First-principles data

Within DFT-LDA, ScPd$_5$S (space group P4/mmm) is found to have an atomic volume of 14.8 Å³ per atom.

Within HSE06 hybrid DFT, NbRhNi$_2$ (space group P4/mmm) (remark: without LO-TO splitting) is found to have an ω$_{max}$(Γ) of 248 cm-1.

HgZn$_2$Te$_3$ (space group Imm2) was studied in r2SCAN meta-GGA, where its lowest q = 0 optical phonon frequency ν$_{opt}$ (minus sign if imaginary) equals 30.31 cm-1.

Within DFT (PBEsol), α-Ti (space group P63/mmc) (-0.5% uniaxial strain along [11-20]) is found to have a lowest q = 0 optical phonon frequency ν$_{opt}$ (minus sign if imaginary) of 126.8 cm-1.